Computed values

We ran r2SCAN meta-GGA on InMnV (I4mm, no. 107) and found that its density is 8.357 g/cm³, its mean distance to the nearest neighbour is 2.539 Å, its lattice constant a is 3.041 Å, its lattice constant c is 9.487 Å and its mean distance from the In site to its 14 nearest neighbours is 2.897 Å.

When Zn3AuCa2 (R-3m, no. 166) is calculated with r2SCAN meta-GGA, the resistivity from phonons at 300 K (in the basal plane) is 15.20 μΩ cm, the resistivity from phonons at 300 K (along c) is 15.77 μΩ cm, the electron-phonon coupling constant λ is 0.456 and the electrons' mean free path at 300 K is 8.081 nm.